First-principles data

- B<sub>2</sub>AsSb in R3m, No. 160: SG4 E<sub>form</sub> 0.25 eV/atom
- RbAu in Fm-3m, No. 225, in the unit cell of CsAu: ωB97X calculated min. direct gap 6.432 eV
- As5P3 in P3m1: RPA@r2SCAN mixing energy relative to P and As in the P-3m1 structure 30.92 meV/atom
- Er<sub>2</sub>SbO<sub>2</sub> in I4/mmm, No. 139: SevenNet-l3i5 (machine-learned potential) atomic volume 19.4 Å³ per atom
- Hf<sub>2</sub>TiCoV<sub>4</sub>Ge<sub>4</sub> in Amm2, No. 38, P = 5 GPa: HSE06 atomic volume 14.9 Å³ per atom
- MnIr in Pmma, No. 51: r2SCAN (remark: not the ground state; doubtful) crystal density 16.63 g/cm3, mean distance to the closest neighbouring atom 2.515 Å, lattice constant a 4.116 Å, b 2.638 Å, c-axis lattice parameter 4.546 Å, avg. NN distance at the Mn site (12 neighbors) 2.584 Å
- Cu<sub>2</sub>Ga in P-3m1, No. 164: r2SCAN+SOC atomic volume 12.5 Å³ per atom
- BaPtIn3 in I4mm: LDA E<sub>form</sub> -0.60 eV/atom
- GeSiC2 in R3m, +1% uniaxial strain along [0001], other dimensions held: PBEsol calculated bandgap energy 0.18 eV
- YMn2Si2 in Fmmm: PBEsol+SOC magnetic moment 0.73 Bohr magnetons per atom
- In<sub>2</sub>Ga<sub>2</sub>PSb<sub>3</sub> in Cm, No. 8, P = 6 GPa: r2SCAN longest Ga–X distance (X = first-shell neighbor) 2.602 Å, relative volume change -8.677 %
- 1T-TiS2 in P-3m1: LDA (remark: without LO-TO splitting) highest phonon wavenumber at q = 0 (without LO–TO splitting) 385 cm⁻¹
- Zr<sub>3</sub>PtAl<sub>3</sub>Si<sub>2</sub> in P-62m, No. 189: HSE06 elastic stiffness constant C<sub>33</sub> 232.7 GPa, elastic stiffness constant C<sub>44</sub> 97.42 GPa, Poisson's ratio (Hill) 0.334, longitudinal sound speed in the polycrystalline material 5.792 km s⁻¹, speed of sound (shear waves, polycrystal) 2.894 km s⁻¹, Debye characteristic temperature from elastic data 376.8 K
- Sc<sub>3</sub>ZnS in Pm-3m, No. 221: PBEsol frequency of the lowest Γ-point optical mode (negative values denote imaginary frequencies) 51.38 cm⁻¹
- Se<sub>2</sub>F in C2/m, No. 12: PBEsol+D3 (remark: doubtful: it includes the strain energy of another functional's geometry) E<sub>form</sub> -0.57 eV/atom
- Zr<sub>3</sub>ScAg<sub>4</sub> in I4mm, No. 107: PBEsol density of electronic states g(E) within roughly 0.2 eV on either side of the Fermi level 0.624 states/eV per atom, modulus of rigidity (Hill average) 50.57 GPa, aggregate Young's modulus Y (VRH) 131.8 GPa, elastic stiffness constant C<sub>11</sub> 191.1 GPa, elastic stiffness constant C<sub>12</sub> 50.59 GPa, elastic stiffness constant C<sub>13</sub> 92.96 GPa
- Ga<sub>2</sub>Al<sub>2</sub>BP<sub>5</sub> in R3m, No. 160: PBEsol elastic stiffness constant C<sub>13</sub> 49.16 GPa, elastic stiffness constant C<sub>33</sub> 205.1 GPa, elastic stiffness constant C<sub>44</sub> 47.30 GPa, Poisson's ratio (Hill) 0.262, empirical Vickers hardness estimate 7.984 GPa, longitudinal sound speed in the polycrystalline material 7.135 km s⁻¹
- HfSiO4 in I41/amd: HSE06 lattice constant a 6.591 Å, c-axis lattice parameter 5.959 Å, crystal density 6.941 g/cm3, mean distance to the closest neighbouring atom 1.705 Å, distance from oxygen to the closest atom in its first coordination shell 1.622 Å, longest O–X distance (X = first-shell neighbor) 1.622 Å; vs lab value: a = 6.569, c = 5.967 Å (zircon), density 7 g/cm³ (hafnon, zircon type)
- TaNb4Mo in Cmmm, -2% uniaxial strain along [100]: r2SCAN calculated bandgap energy 0.00 eV
- Au5Pd in P4/mmm: PBEsol (remark: without LO-TO splitting) highest phonon wavenumber at q = 0 (without LO–TO splitting) 185 cm⁻¹
- K<sub>2</sub>NaAg<sub>3</sub>Sb<sub>2</sub> in R-3m, No. 166: DD-RSH-CAM calculated bandgap energy 1.60 eV
- NbMoSe<sub>3</sub>Te in P3m1, No. 156: vdW-DF-cx atomic volume 22.3 Å³ per atom
- Ti<sub>3</sub>WAu<sub>2</sub> in P4/mmm, No. 123: TM density of electronic states g(E) within roughly 0.2 eV on either side of the Fermi level 0.938 states/eV per atom, spin polarization near E<sub>F</sub> 6.43 %
- Ti<sub>2</sub>N in Cmcm, No. 63: LDA density of electronic states g(E) within roughly 0.2 eV on either side of the Fermi level 0.490 states/eV per atom
- Sc2AgSn in Fm-3m: r2SCAN (remark: doubtful: two programs disagree under PBEsol) room-temperature resistivity 91.4 uOhm cm
- Pt<sub>6</sub>CuSb in Fm-3m, No. 225: HSE06 K<sub>0</sub> 230 GPa
- CaYNO in P4/mmm, No. 123: HSE12s calculated bandgap energy 1.88 eV
- Li in Im-3m, +1.2% uniaxial strain along [001]: WC ab-plane ρ × λ 9.641 10⁻¹⁶ Ω m², bulk resistivity × MFP, c direction 9.643 10⁻¹⁶ Ω m²
- CuIn<sub>2</sub> in Fm-3m, No. 225: PBEsol E<sub>form</sub> -0.03 eV/atom
- B1 RaSe: r2SCAN E<sub>form</sub> -2.25 eV/atom
- HfPdNi<sub>2</sub>Ge<sub>2</sub> in P4mm, No. 99, +2% biaxial strain parallel to (001): revTPSS density of electronic states g(E) within roughly 0.2 eV on either side of the Fermi level 0.947 states/eV per atom
- Zn<sub>2</sub>Sn<sub>2</sub>P<sub>3</sub>Sb in C2, No. 5: PBEsol+D3(BJ) atomic volume 23.4 Å³ per atom